Calculated properties

Sc2Co2Si (C2/c), (100) surface, 12.7 Å film
functional: HSE12s
calculated band gap: 0.00 eV

(111) RhNi3 surface (Pm-3m), thickness t = 6.2 Å
functional: DFT-PBEsol
work function: 5.15 eV

WMo9 (P4/mmm), (110) surface, 8.9 Å film
functional: r²SCAN+SOC
work function: 4.64 eV

(100) LaZrTe3 surface (C2/m), thickness t = 12.6 Å
functional: PET-MAD-S 1.6 (machine-learned potential)
surface energy: 0.30 J/m2

ordered Pt5Se0.5S3.5 (P1)
functional: DFT-HSE06
remark: doubtful: it includes the strain energy of another functional's geometry
formation energy: -0.44 eV/atom

NbNiAs, (100) film, approx. thickness 9 Å, Ge instead of the outermost As
functional: DFT-PBEsol
density of states within about 0.2 eV of the Fermi level: 0.583 states/eV per atom

(100) Cu3Sn surface (I4/mmm), thickness t = 9.6 Å
functional: PET-MAD-S 1.6 (machine-learned potential)
surface energy: 1.14 J/m2

Mg5Zn3Se8 (Cmm2)
functional: DFT-HSE06
calculated widest gap near the Fermi level: 3.052 eV
calculated gap between filled and empty levels: 3.052 eV

ordered Rb0.25K0.75CO (Amm2)
functional: WC
electron effective mass: 0.67 m_e

ZrNiCuAl (F-43m), Ga substituting for Al, 1 in 8
functional: DFT-r2SCAN
substitution energy: 0.24 eV

(110) ScHfZn2 surface (Fm-3m), thickness t = 6.9 Å
functional: DFT (LDA)
calculated band gap: 0.00 eV

Sr5CaZn6 (Cmmm)
functional: DFT-PBEsol
calculated band gap: 0.00 eV

TaPdNiTe3, neutral Te vacancy (next to 3 Pd and 1 Ta) in a sheet, 36-atom cell, from the pure elements
functional: PET-OMat-S (machine-learned potential)
formation energy: 1.83 eV

CoGaGe (Pnma), iridium at the cobalt position, on 1 of 8 sublattice sites
functional: DFT-r2SCAN
density of states within about 0.4 eV of the Fermi level: 0.506 states/eV per atom

ordered LaFeGe0.5Si0.5 (P4mm), neutral missing iron atom, cell size N_atoms = 24
functional: vdW-DF-C09
density of states within about 0.4 eV of the Fermi level: 0.927 states/eV per atom

Ba3Sn2O7 (P2/m), sodium at the barium position (8-fold site), on 1 of 6 sublattice sites
functional: r²SCAN+D3(BJ)-ATM
net spin moment of the cell: 1 μB
largest spin moment on one atom: 0.272 μB